{"compound": "YAg5Al7", "space_group": "C2", "system": "neutral Ag monovacancy (next to 4 Ag and 6 Al), periodic cell with 26 atoms", "method": "LDA", "density of states within about 0.4 eV of the Fermi energy [states/eV per atom]": 0.278}
{"compound": "(100)-oriented Co3Pt4Ni surface", "space_group": "I4/mmm", "system": "3.8 Å thin film", "method": "HSE06", "net magnetization [μB per atom]": 1.24}
{"compound": "TiPdZn2", "space_group": "F-43m", "system": "(110) surface, 6.5 Å film", "method": "PET-MAD-S 1.6 (machine-learned potential)", "surface energy σ [J m-2]": 1.64}
{"compound": "Zn4SSe3", "space_group": "P3m1", "system": "neutral Zn-on-S antisite, 32-atom cell, from the pure elements", "method": "r²SCAN+D3(BJ)-ATM", "ΔE_f [eV]": 5.02}